rhombohedral Sn4Ni3La4 (R3) was studied in anisotropic Eliashberg theory in r2SCAN, where its anisotropic Eliashberg Tc (r2SCAN) equals 3.8 K.
Within anisotropic Eliashberg theory in r2SCAN, Y3C2 (P-3m1) is found to have an anisotropic Eliashberg Tc (r2SCAN) of 0.0 K.
orthorhombic Ti4SiC2 (Cmcm) was studied in anisotropic Eliashberg theory in r2SCAN, where its anisotropic Eliashberg Tc (r2SCAN) equals 0.0 K.
Within anisotropic Eliashberg theory in r2SCAN, ZrNbC2 (R-3m) is found to have an anisotropic Eliashberg Tc (r2SCAN) of 6.9 K.
niobium tin carbide MAX phase was studied in anisotropic Eliashberg theory in r2SCAN, where its anisotropic Eliashberg Tc (r2SCAN) equals 1.4 K. In experiments on it, the superconducting temperature is 7.8 K.
Ti2GeC MAX phase was studied in anisotropic Eliashberg theory in r2SCAN, where its anisotropic Eliashberg Tc (r2SCAN) equals 0.5 K. In the lab, it shows a superconducting temperature of 9.8 K (electrical resistance).
Within anisotropic Eliashberg theory in r2SCAN, Pr3Re2N6 (I4/mmm) is found to have an anisotropic Eliashberg Tc (r2SCAN) of 13.8 K.